Calculated properties

Calculations on the (110) surface of Ta2VW3 (P4/mmm) (4.5 Å film) with HSE12s yield a calculated band gap E_g of 0.0 eV.